Simulation summary

Q: What does rev-vdW-DF2 give for AbbA-BccB-CaaC-stacked 3-layer InSe (sites lettered from the bottom, anions in capitals) (remark: not checked against measurements)?
A: The lattice const. (fixed to the 1L value) is 4.035 angstrom, the areal binding energy per interlayer interface is 15.87 meV Å⁻², the electrostatic potential of the top vacuum region relative to the bottom one is -15.1 mV and the P_2D (out of plane, positive upward) is -0.134 pC/m.

Task: estimate the HSE06 on r2SCAN geometries result for a Zn atom (bonded to 4 O; 2.53 Å from the defect) at interstitial H (charge -1; as H on metal; nearest metals Zn at 1.8 Å, In at 1.9 Å, Zn at 2.5 Å, In at 2.7 Å and Ga at 3.3 Å) in amorphous In-Ga-Zn oxide (In:Ga:Zn = 3:1:2) (remark: such values missed their lab check; a learned potential made the glass; usually not the lowest form at this charge; includes a lasting rearrangement of the glass).
Answer: ⁶⁷Zn NQCC (C_Q) 21.8 MHz

Q: What does a collision-limit estimate on ωB97M(2)//PBE0-D3(BJ) give for the gas-phase reaction [GaMe2(OtBu)]2 → 2 GaMe2(OtBu) (remark: not checked against measurements)?
A: The log10(k∞,max/s⁻¹) at 200 °C is -0.6, the log10(k∞,max/s⁻¹) at 300 °C is 3.2 and the log10(k∞,max/s⁻¹) at 400 °C is 5.8.

Task: estimate the PBE0-D3(BJ) on r2SCAN+rVV10 geometries result for the reaction Si-CH3 + H2O → Si-OH + CH4 of one molecule with one Si-CH3 bond in organosilicate glass (SiCOH) with CH3/Si = 2/3 (Si27C18O45H54 model) (lowest found in a search over such bonds) (remark: barely checked against measurements; the glass is a bond-switching model; probably about 0.2 eV too low, to judge by coupled cluster on molecules).
Answer: reaction barrier measured from the free molecule and the empty glass 1.69 eV

Task: estimate the optB88-vdW//rev-vdW-DF2 result for ring fragment cyclo[CH(CH2CH3)CH2CH2CH2CH2] adsorbed on the Al-terminated RuAl(100) facet (remark: the same calculation in rev-vdW-DF2 missed its lab check).
Answer: adsorption energy ΔE_ads (exothermic negative) -0.67 eV and E_form using CH4 gas and H2 gas as references 3.98 eV

Task: estimate the transition-state theory on rev-vdW-DF2//r2SCAN+rVV10 result for the reaction MoO2Cl2 → MoO2Cl* + Cl* at a full inhibitor layer of isopropanol (bound by iPrOH → C3H7O* + ½ H2; 3.9 per nm²), less one molecule per cell, on Mo(110) (clean surface) (1.54 nm² cell, gas at 10 Pa) (remark: not checked against measurements; an upper limit; with estimated vibrations).
Answer: log10 of the reaction probability per surface collision at 400 °C 0.0

Task: estimate the RPBE//rev-vdW-DF2 result for Ru(CH3)(CO)2* dissociation into Ru(CH3)(CO)* and CO* on Ru(0001).
Answer: intrinsic activation energy of the surface step, from the adsorbed reactant 0.12 eV

Q: What does rev-vdW-DF2//r2SCAN+rVV10 give for Pt(MeCp)Me3 adsorbed on Si(100)-(2×1), with one OH and one H on each dimer, and every OH on the same side of the row (coverage 0.85 per nm², intact) (remark: not checked against measurements)?
A: The adsorbate binding energy Eb (more negative = stronger binding) is -0.58 eV.

Task: estimate the ωB97M-V//ωB97X-D3(BJ) result for the gas-phase dissociation IrCp(CO)(N2) → Ir(CO)(N2) + Cp (remark: not checked against measurements).
Answer: bond dissociation energy (BDE) at 0 K 3.38 eV

Task: estimate the harmonic transition-state theory on rev-vdW-DF2 result for Rh(C2H5)F5* → Rh(C2H4)F5* + H* on Rh(111) (remark: this method missed its lab check on barriers; further bonds break past the saddle).
Answer: log10(k1/s⁻¹), forward step, T = 200 °C 4.2, log10(k1/s⁻¹), forward step, T = 300 °C 5.7, log10(k1/s⁻¹), forward step, T = 400 °C 6.7 and log10 of the site-normalized backward rate constant in s⁻¹ at unit coverages, 300 °C 2.9

Q: What does r2SCAN give for a Ga atom (bonded to 5 O; 3.54 Å from the defect) at interstitial H (charge -1; as H on metal; nearest metals Zn at 1.6 Å, Zn at 1.7 Å, Zn at 2.4 Å, Zn at 2.8 Å and Ga at 3.5 Å) in amorphous Ga-Zn-O with Ga:Zn = 2:1 (remark: not checked against measurements; a learned potential made the glass; usually not the lowest form at this charge; includes a lasting rearrangement of the glass; without the cell's charged background, about 0.2 eV higher per unit of positive charge; with the core hole its sign may differ)?
A: The ΔEB(Ga 1s, initial state) with respect to the pristine-film Ga average is -0.54 eV and the initial-state Ga 1s core-level shift (CLS) from the same atom's binding energy in the pristine structure is -0.11 eV.

Task: estimate the PBE0-D3(BJ)/SMD//B3LYP-D4 result for the breaking of the boron–oxygen bond of B(OH)2–OSi(OH)3, a molecular model of borosilicate glass, by solvent water with the aid of H2SO4 (3 further explicit waters, etchant at 1 mol/L, its parts already together, associative path) (remark: this method missed its lab check).
Answer: ΔG(separated reactants → reactant complex) at 25 °C 18.0 kJ/mol, activation free energy from the separated reactants to the first transition state (B–O bond formation) at 25 °C 47.1 kJ/mol, Gibbs energy change from the separated reactants to the first intermediate (adduct) at 25 °C 27.1 kJ/mol, Gibbs free energy of the second intermediate (adduct) relative to the separated reactants at 25 °C 47.1 kJ/mol, free energy of the third transition state (B-O bond breaking) with respect to the isolated reactants at 25 °C 51.7 kJ/mol and ΔG(separated reactants → product complex) at 25 °C 10.2 kJ/mol